Calculated properties

* Br$_2$Cl$_4$CsMnRb (I$\bar{4}$m2): hybrid DFT (HSE06) formation energy -1.45 eV per atom